Calculated properties

At the MS-B86bl level, the BaMgBiH(101) surface [P4/nmm] (8.4 Å thick) (remark: doubtful: it includes the strain energy of another functional's geometry) shows a specific surface energy of 0.48 J/m2.
According to DFT-HSE06, the V8W(101) surface [I4/mmm] (11.3 Å thick) (remark: doubtful: it includes the strain energy of another functional's geometry) has a specific surface energy of 2.75 J/m2.
According to DFT-r2SCAN, the (100) surface of TaIr2Ga [I4/mmm] (4.0 Å film) has a specific surface energy of 2.61 J/m2.
At the DFT-r2SCAN level, the (110) surface of La4CuZn [P4/mmm] (7.9 Å film) shows a specific surface energy of 0.74 J/m2.
According to HISS, the (100) surface of K2PdTe2 [Immm] (8.0 Å film) (remark: doubtful: it includes the strain energy of another functional's geometry) has a specific surface energy of 0.62 J/m2.
At the DFT-PBEsol level, the VRh3(0001) surface [P63/mmc] (12.8 Å thick) shows a specific surface energy of 2.69 J/m2.
According to vdW-DF-C09, the Rh4Ni3Ge(100) surface [I4/mmm] (9.5 Å thick) (remark: doubtful: it includes the strain energy of another functional's geometry) has a specific surface energy of 2.62 J/m2.
At the DFT-r2SCAN level, the Ni4CuSn(100) surface [C2/m] (11.5 Å thick) shows a specific surface energy of 2.20 J/m2.
According to DFT-r2SCAN, the (100) surface of Cd4ZnTe5 [I-4] (5.1 Å film) has a specific surface energy of 0.42 J/m2.
According to r2SCAN+D3(BJ)-ATM+SOC, the Na2InGaSe4(100) surface [I-4] (6.7 Å thick) (remark: doubtful: it includes the strain energy of another functional's geometry) has a specific surface energy of 0.53 J/m2.
At the DFT-PBEsol level, the NbW8(100) surface [I4/mmm] (4.8 Å thick) shows a specific surface energy of 4.50 J/m2.
According to DFT-PBEsol, the dibarium silicate(010) surface [P21/m] (14.2 Å thick) has a specific surface energy of 0.58 J/m2.
At the DFT-PBEsol level, the yttrium disulfide(010) surface [C2/m] (6.4 Å thick) shows a specific surface energy of 0.80 J/m2.
At the PET-OMat-S (machine-learned potential) level, the MgRh2Si(001) surface [Cmcm] (7.0 Å thick) shows a specific surface energy of 1.72 J/m2.
According to MS-B86bl, the Au4Al(010) surface [Cmmm] (19.5 Å thick) (remark: doubtful: it includes the strain energy of another functional's geometry) has a specific surface energy of 0.97 J/m2.
At the DFT-PBEsol level, the Sc3RhGaAl2Sn2(010) surface [Amm2] (12.0 Å thick) shows a specific surface energy of 1.18 J/m2.
According to DFT-r2SCAN, the AuGaSe2(101) surface [P42/m] (8.8 Å thick) has a specific surface energy of 0.27 J/m2.
According to PET-OMat-S (machine-learned potential), the (101) surface of Co3PdNi2 [P4/mmm] (9.8 Å film) has a specific surface energy of 2.09 J/m2.
According to HSE12s, the NiZn2Al6(10-10) surface [P-62m] (11.9 Å thick) (remark: doubtful: it includes the strain energy of another functional's geometry) has a specific surface energy of 0.86 J/m2.
At the DFT-PBEsol level, the Y5Ir4In(110) surface [P4/mmm] (4.7 Å thick) shows a specific surface energy of 1.19 J/m2.
At the DFT-HSE06 level, the chromium monogermanide(10-10) surface [P6/mmm] (10.0 Å thick) (remark: doubtful: it includes the strain energy of another functional's geometry) shows a specific surface energy of 1.86 J/m2.
According to DFT-PBEsol, the (110) surface of Mg5Zn [P4/mmm] (8.9 Å film) has a specific surface energy of 0.78 J/m2.
According to DFT-HSE06, the Rh2Si(100) surface [Pnma] (10.7 Å thick) (remark: doubtful: it includes the strain energy of another functional's geometry) has a specific surface energy of 2.40 J/m2.
According to HISS, the ordered CdSe0.6Te0.4(010) surface [R3m] (8.8 Å thick) (remark: doubtful: it includes the strain energy of another functional's geometry) has a specific surface energy of 0.28 J/m2.
At the DFT-HSE06 level, the (100) surface of MnCo5Zn2 [I4/mmm] (6.0 Å film) (remark: doubtful: it includes the strain energy of another functional's geometry) shows a specific surface energy of 1.54 J/m2.
At the DFT (LDA) level, the (110) surface of TaCuZn2 [P4mm] (7.9 Å film) (remark: doubtful: it includes the strain energy of another functional's geometry) shows a specific surface energy of 2.07 J/m2.
At the OFR2 level, the Ir5Rh4(001) surface [Immm] (22.8 Å thick) (remark: doubtful: it includes the strain energy of another functional's geometry) shows a specific surface energy of 3.06 J/m2.
At the DFT (LDA) level, the (110) surface of Zr [Fm-3m] (14.2 Å film) (remark: doubtful: it includes the strain energy of another functional's geometry) shows a specific surface energy of 1.89 J/m2. When Zr (α (hcp), P63/mmc) is measured, the mean surface energy is 1.9 J/m².
At the DFT-PBEsol level, the lead monoxide(100) surface [P212121] (7.9 Å thick) shows a specific surface energy of 0.38 J/m2.
At the PET-OMat-S (machine-learned potential) level, the Hf3Cu(110) surface [P4/mmm] (6.6 Å thick) shows a specific surface energy of 1.69 J/m2.
According to SOGGA, the Cd4HgS4Se(010) surface [Cm] (8.3 Å thick) (remark: doubtful: it includes the strain energy of another functional's geometry) has a specific surface energy of 0.35 J/m2.
According to mBEEF, the MgPtIn(110) surface [F-43m] (11.1 Å thick) (remark: doubtful: it includes the strain energy of another functional's geometry) has a specific surface energy of 0.96 J/m2.